[r2SCAN+rVV10] substrate-free ZrO2 film 2 cation layers thick, cut parallel to the (001) plane of the non-polar Pbcn crystal, indexing cell: 5.0 × 5.6 × 5.2 Å, adsorbates: none (remark: not checked against measurements; the Pbcn crystal isn't quite a minimum; the film left that phase as it relaxed, and what it became depends on the search): surface excess stress per side of the slab, parallel to the 5.03 Å cell axis (negative if compressive) = 0.60 N/m, excess in-plane normal force per unit width per face perpendicular to the 5.03 Å cell edge (positive in tension) = 2.49 N/m, unsigned excess shear stress τ per film face along the cell's 5.03 Å side = 4.46 N/m